| Formula | Space group | Functional | Calculated band gap [eV] |
|---|---|---|---|
| Li2AlVO4 | P-1, No. 2 | hybrid DFT (HSE06) | 2.9 |